DFT results

Formula & Case & Functional & Remark & Result \\
\hline
Cu$_{2}$O(100) with a bridging OH density of 5.6 nm⁻², as a model of the native oxide on Cu & tricarbonyl(trimethylenemethane)ruthenium adsorbed on a full inhibitor layer of 3-hexyne (bound by hexyne + H* → C6H11*; 2.8 per nm²), 1.43 nm² cell & transition-state theory on optB88-vdW//r2SCAN+rVV10 & not checked against measurements; with estimated vibrations & log10 of the rate constant for non-dissociative desorption in s⁻¹ at 150 °C 11.0; log10 of the rate constant for non-dissociative desorption in s⁻¹ at 250 °C 12.3; log10 of the rate constant for non-dissociative desorption in s⁻¹ at 350 °C 13.1 \\
adsorbate-free Mo(110) & Ti atom (in Cl3Ti; bonded to 3 Cl, and to 3 Mo of the surface) of the adsorbed product of the step TiCl4 → TiCl3* + Cl*, coverage 0.89 per nm² & PBEsol ΔSCF on r2SCAN+rVV10 geometries & not checked against measurements; the product may have lower forms; less sure for a transition metal in a compound & Ti 2p3/2 CLS relative to Ti coordinated to 4 Cl in an isolated TiCl$_{4}$ molecule, with the pre-adsorption surface work function added -5.71 eV \\